Simulation summary

Task: estimate the PBEsol result for Sn4Ge7Si (space group P3m1).
Answer: Debye temperature from elastic constants 257.5 K

Q: What does HSE06 give for Ir2ZnAl (space group P4/mmm)?
A: The Debye temperature from elastic constants is 410.4 K.

Q: What does PBEsol give for Ba2SrZn (space group P4mm)?
A: The Debye temperature from elastic constants is 147.2 K.

Task: estimate the SevenNet-0+D3(BJ) (machine-learned potential) result for La3Au3BiSbPH3 (space group R3).
Answer: Debye temperature from elastic constants 155.1 K

Q: What does Stillinger-Weber (force field) give for Hg4STe3 (space group Cm)?
A: The Debye temperature from elastic constants is 147.0 K.

Task: estimate the PBEsol result for SbTaO4 (space group Cmc2_1).
Answer: Debye temperature from elastic constants 311.8 K

Task: estimate the PBEsol result for Al3PAsSb (space group P3m1).
Answer: Debye temperature from elastic constants 367.6 K

Task: estimate the PBEsol result for RhNiZn2 (space group P4/mmm).
Answer: Debye temperature from elastic constants 407.2 K

Task: estimate the PBEsol result for MnFeNiGa (space group F-43m).
Answer: Debye temperature from elastic constants 469.1 K

Task: estimate the rev-vdW-DF2 result for Ta3In (space group P4/mmm).
Answer: Debye temperature from elastic constants 286.1 K

Task: estimate the PBEsol result for InAl3PSb3 (space group R3m).
Answer: Debye temperature from elastic constants 282.4 K

Q: What does PET-OMat-S (machine-learned potential) give for ordered Ba1.5Ca0.5SnBi (space group Fmmm)?
A: The Debye temperature from elastic constants is 130.5 K.

Q: What does r2SCAN give for ordered Sc0.25Ga0.5Al0.25N (space group P2/m)?
A: The Debye temperature from elastic constants is 781.9 K.

Q: What does PBEsol give for TiSi3C4 (space group P3m1)?
A: The Debye temperature from elastic constants is 766.9 K.

Q: What does PBEsol give for Nb5Cr (space group Cmmm)?
A: The Debye temperature from elastic constants is 259.1 K.

Q: What does PBEsol give for TiRuRhMg (space group F-43m)?
A: The Debye temperature from elastic constants is 434.3 K.

Q: What does PBEsol give for AlB3As4 (space group R3m)?
A: The Debye temperature from elastic constants is 508.9 K.

Q: What does HSE06 give for RbNiSe2 (space group I-4m2)?
A: The Debye temperature from elastic constants is 220.3 K.

Q: What does SOGGA give for Rb2CaMgBi2 (space group P-4m2)?
A: The Debye temperature from elastic constants is 145.4 K.

Task: estimate the PBEsol result for GaSc2BP4 (space group Pm).
Answer: Debye temperature from elastic constants 459.5 K

Task: estimate the PBEsol result for Rb2HgGeSe4 (space group I-42m).
Answer: Debye temperature from elastic constants 146.2 K

Task: estimate the PBEsol result for Cs2HgPbS4 (space group C2).
Answer: Debye temperature from elastic constants 134.5 K

Task: estimate the PET-OMat-S (machine-learned potential) result for Sc2TeSe (space group P-6m2).
Answer: Debye temperature from elastic constants 295.7 K

Task: estimate the PBEsol result for LaZn3 (space group Pmmn).
Answer: Debye temperature from elastic constants 241.9 K

Task: estimate the r2SCAN result for ordered Sr2Ge0.5Sn0.5 (space group R-3m).
Answer: Debye temperature from elastic constants 211.7 K

Task: estimate the HSEsol result for Ti2ZnIn (space group P4/mmm).
Answer: Debye temperature from elastic constants 391.8 K

Q: What does HSE06 give for ScRhPt2 (space group P4/mmm)?
A: The Debye temperature from elastic constants is 371.5 K.

Q: What does PBEsol give for RhNiHg2 (space group P4/mmm)?
A: The Debye temperature from elastic constants is 247.5 K.

Q: What does PBEsol give for NaBaSrO6I (space group F-43m)?
A: The Debye temperature from elastic constants is 401.9 K.

Task: estimate the PBEsol result for MoNi (space group P4/mmm).
Answer: Debye temperature from elastic constants 440.8 K

Task: estimate the PBEsol result for AgGaCl3Br (space group P1).
Answer: Debye temperature from elastic constants 100.1 K

Task: estimate the PET-MAD-S 1.6+D3(BJ) (machine-learned potential) result for LaAlSeS (space group Pm).
Answer: Debye temperature from elastic constants 321.0 K